We ran r2SCAN+U+rVV10 on K2CrF4 (P21/c) and found that its computed smallest direct gap is 2.91 eV.
When Pb2PdCl6 (P-1) is calculated with HSE06, the computed smallest direct gap is 2.79 eV.